compound  space group  method  result
CdHgVO4  Cm  DFT-PBEsol  formation energy -1.39 eV/atom
Sr2ZnHg3Al4  Amm2  DFT-PBEsol  cell volume per atom 22.2 Å³ per atom